Calculated properties

Task: estimate the HSE result for CdZn$_{4}$Se$_{3}$Te$_{2}$ (0 1 0) (space group No. 44) (4.2 Å thin film).
Answer: E$_{vac}$ − E$_{CBM}$ 3.05 eV

Q: What does HSE give for neutral Cr on the Pd site in a sheet of CrPd$_{2}$O$_{6}$ (27-atom simulation cell) (remark: doubtful)?
A: The E$_{vac}$ − E$_{CBM}$ is 7.26 eV.

Task: estimate the GGA-PBEsol result for Cs$_{2}$TlVSe$_{4}$ (1 0 0) (space group No. 121) (12.7 Å thin film).
Answer: E$_{vac}$ − E$_{CBM}$ 3.91 eV

Task: estimate the HSE12s result for ScBi$_{3}$O$_{6}$ (0 1 0) (space group No. 14) (12.3 Å thin film) (remark: doubtful: the cell may not be fully relaxed).
Answer: E$_{vac}$ − E$_{CBM}$ 2.81 eV

Q: What does r²SCAN give for Sn$_{5}$S$_{6}$ (0 1 0) (space group No. 12) (16.9 Å thin film)?
A: The E$_{vac}$ − E$_{CBM}$ is 4.60 eV.

Task: estimate the GGA-PBEsol result for the (110) surface of Rb2TeSe2 (space group Cmc21) (19.0 Å film).
Answer: E$_{vac}$ − E$_{CBM}$ 3.14 eV

Q: What does rVV10 give for a sheet of ScSiSe3 (space group R-3) (4 layers)?
A: The E$_{vac}$ − E$_{CBM}$ is 5.03 eV.

Task: estimate the HISS result for Ra$_{2}$AsI (11-20) (space group No. 166) (9.8 Å thin film).
Answer: E$_{vac}$ − E$_{CBM}$ 1.92 eV

Q: What does r²SCAN give for ordered InP$_{0.25}$Sb$_{0.75}$ (11-20) (space group No. 160) (9.0 Å thin film)?
A: The E$_{vac}$ − E$_{CBM}$ is 3.82 eV.

Q: What does r2SCAN+D3(BJ) give for a 2D sheet of TaMoReSe$_{6}$ (space group No. 8) (2 ML) (remark: doubtful)?
A: The E$_{vac}$ − E$_{CBM}$ is 4.26 eV.

Task: estimate the r²SCAN result for RbBeCl$_{3}$ (0 1 0) (space group No. 36) (6.9 Å thin film).
Answer: E$_{vac}$ − E$_{CBM}$ 0.91 eV

Q: What does SCAN+rVV10 give for AgBr$_{3}$ (11-20) (space group No. 166) (4.2 Å thin film)?
A: The E$_{vac}$ − E$_{CBM}$ is 5.20 eV.